[DFT-HSE06] Si (elemental silicon), Tc_i, charge state 0, S = 1/2, approximately D2d symmetry (remark: sensitive to the k-mesh): net spin on all the Si atoms = 0.48 electrons, net spin on all the Tc atoms = 0.52 electrons